Computed values

r2SCAN+SOC run on Hg2MgSSe2 in Cmc2_1, No. 36 finished: directional harmonic mean hole mass ⟨1/mh*⟩⁻¹ = 0.259 m_e
HSE06+D3 run on SiBiTe3 in R-3, No. 148, free-standing 2D crystal, number of layers: 3 finished: electron affinity = 3.9 eV
DFT-HSE06 run on SrRu2BGe2 in P4/mmm, Ba substituting for Sr, 1 in 4 finished: near-Fermi-level density of states (DOS, window half-width ≈ 0.4 eV) = 0.274 states/eV per atom
DFT-HSE06 run on Sc5MnCu4 in P4/mmm, (110) surface, 9.0 Å film finished: calculated band-gap energy = 0.0 eV
DFT-HSE06 run on (100)-oriented BiAuPtBaSb surface in P2_1/m, No. 11, 9.8-Å-thick slab finished: calculated band-gap energy = 0.0 eV
DFT-r2SCAN run on (11-20)-oriented ordered LaAgSi0.5Sn0.5 surface in P3m1, No. 156, 9.3-Å-thick slab (remark: doubtful) finished: near-Fermi-level density of states (DOS, window half-width ≈ 0.2 eV) = 0.347 states/eV per atom
r2SCAN+SOC run on GaRu4Y5 in P4/mmm, No. 123, v_{Y}⁰ (13-fold site), 40 atoms per supercell, pure elements as reference (remark: doubtful: it includes the strain energy of another functional's geometry) finished: formation energy = 3.4 eV
HISS run on TiCoNi2Al2 in Cmmm, (010) surface, 6.2 Å film finished: calculated band-gap energy = 0.0 eV
DFT-HSE06 run on ordered In0.5Ga2.5AlNP3 in Cm, No. 8 finished: calculated band-gap energy = 0.0 eV
DFT-r2SCAN run on NbAsSe5, Ta_{Nb} in a sheet, site fraction 1/4 (remark: doubtful: the k-mesh, or the interpolation on it, may be too coarse) finished: vacuum work function = 4.8 eV
MS0 run on AuSc5Mg4 in P4/mmm, No. 123 finished: near-Fermi-level density of states (DOS, window half-width ≈ 0.4 eV) = 0.841 states/eV per atom
DFT-r2SCAN run on ordered Zn0.4Cd0.6Se0.1S0.1Te0.8 in P1, No. 1 finished: electron band mass = 0.11 m_e
PET-OMat-S (machine-learned potential) run on CoNbGe in Pnma, No. 62 finished: formation energy = -0.5 eV atom⁻¹
DFT-PBEsol run on (100)-oriented Ti4N5 surface in I4/m, No. 87, 13.2-Å-thick slab finished: vacuum work function = 3.5 eV
SG4 run on stannite CdCu2SiTe4 in I-42m, No. 121, Ge_{Cd}, site fraction 1/4 finished: substitutional energy = 1.3 eV
DFT-HSE06 run on MgPSe3, Si_{P} in a sheet, doped with 25% silicon finished: calculated width of the largest electronic gap close to EF = 3.050 eV, calculated E_gap (HOMO-LUMO) = 0.000 eV
DFT-r2SCAN run on (110)-oriented CuFe2Hf3 surface in P4/mmm, No. 123, 6.6-Å-thick slab finished: mean nearest-neighbour (NN) spacing = 2.615 Å, separation of the film's two opposite outermost atomic planes = 4.536 Å, closest atom–atom distance = 2.505 Å
DFT-HSE06 run on Ga5Ir6Hf in Immm, No. 71 finished: near-Fermi-level density of states (DOS, window half-width ≈ 0.4 eV) = 0.227 states/eV per atom
DFT-HSE06 run on (010)-oriented ordered Ba0.5Sr0.5Ge surface in Pmc2_1, No. 26, 18.8-Å-thick slab finished: vacuum work function = 2.5 eV
DFT-r2SCAN run on ordered Mg0.125Zn0.875O in Cm, No. 8, v_{Zn}⁰ (site 5 of 7), 32-atom supercell finished: avg. 1NN radial relaxation around the defect (+ outward, − inward) = 0.171 Å, largest host-atom relaxation distance = 0.192 Å
DFT-r2SCAN run on Zr3HfP3O in Immm, No. 71 finished: near-Fermi-level density of states (DOS, window half-width ≈ 0.4 eV) = 0.503 states/eV per atom
DFT-HSE06 run on AlMoV2 in Ama2, No. 40 finished: near-Fermi-level density of states (DOS, window half-width ≈ 0.4 eV) = 0.737 states/eV per atom
rVV10 run on InBiSb6Te12 in P1, No. 1, v_{Te}⁰ (site 1 of 12), 40 atoms per supercell, pure elements as reference finished: formation energy = 1.6 eV
DFT-PBEsol run on inverse Heusler GaCoMn2 (remark: doubtful) finished: formation energy = -0.2 eV atom⁻¹